compound, symmetry, case, functional, remark, result
Mo₃C₂Si, P6₃/mmc, "substitutional W on the Mo site (6-fold site), 1 in 24", HSE06 hybrid DFT, "doubtful: the cells may differ in a second way, such as a distortion that only some of them made, so their differences needn't come from the stated change", substitution energy 0.11 eV
ReOF2, -, sheet, DFT (PBEsol), -, work function 6.94 eV
Ti2CuSn, P4/mmm, -, r2SCAN meta-GGA, -, density of states within about 0.4 eV of the Fermi level 0.952 states/eV per atom
MgCd₂Hg₂Se₅, I-4m2, -, WC, -, volume 28.8 Å³/atom